Simulation summary

[r2SCAN] tetragonal TaNb4Mo5 intermetallic (P4/mmm, #123): real part of the dielectric function at 633 nm = -3.5, imaginary part of the relative permittivity at 633 nm = 19
[r2SCAN] orthorhombic ScMoAl intermetallic (Imma, #74): real part of the dielectric function at 633 nm = -3.0, imaginary part of the relative permittivity at 633 nm = 23
[r2SCAN] Y2RhSn4 (Amm2): real part of the dielectric function at 633 nm = 4.6, imaginary part of the relative permittivity at 633 nm = 22
[r2SCAN+rVV10] orthorhombic SrPtBi intermetallic (Pnma, #62): real part of the dielectric function at 633 nm = 5.4, imaginary part of the relative permittivity at 633 nm = 12
[r2SCAN+U] CuMg6CoO8 (P4/mmm): real part of the dielectric function at 633 nm = 1.4, imaginary part of the relative permittivity at 633 nm = 1.3
[r2SCAN] HfAgZn (P-6m2): real part of the dielectric function at 633 nm = -13, imaginary part of the relative permittivity at 633 nm = 25
[r2SCAN] rhombohedral YPd4CuAl2 intermetallic (R-3m, #166): real part of the dielectric function at 633 nm = -9.2, imaginary part of the relative permittivity at 633 nm = 10
[r2SCAN] cubic NiPdCuSn intermetallic (F-43m, #216): real part of the dielectric function at 633 nm = -3.3, imaginary part of the relative permittivity at 633 nm = 11